First-principles data

Calculations on rhombohedral TbHI2 [#160] with r²SCAN yield a volume per atom of 28.0 Å³ per atom. Calculations on rhombohedral Y4TeS2 [#166] with r2SCAN+rVV10 yield a shear modulus of 41 GPa and an elastic modulus (E) of 104 GPa.